Computed values

- NaCaNdF6 (01-11) surface in P3, #143: r2SCAN surface energy 0.73 J/m2
- Bi4As2S3 in P-3m1, #164: r²SCAN+rVV10 density 7.38 g/cm³, energy above competing phases 30 meV/atom, cohesive energy 3.08 eV/atom, states at Fermi level 0.10 per eV per atom
- Cs2CuSbCl6 (311) surface in Fm-3m, #225: r2SCAN (remark: perhaps lowered by a distortion) surface energy 0.16 J/m2
- Nb4B in Cmcm, #63: r2SCAN formation energy -0.20 eV/atom
- SrMo2O6 in Pbcn, #60: r2SCAN volume 13.0 Å³/atom
- Bi2CrSbS6 in P2_1/m, #11: r2SCAN computed least direct gap 1.47 eV
- Ni2Te3O8 in C2/c, #15: r²SCAN+U volume 14.2 Å³/atom
- Hf2Co3Si in P6_3/mmc, #194: r2SCAN volume 13.3 Å³/atom